{"compound": "CaInAs", "space_group": "P6_3/mmc, hexagonal", "method": "LDA", "remark": "without LO-TO splitting", "top zone-centre optical mode [cm-1]": 229}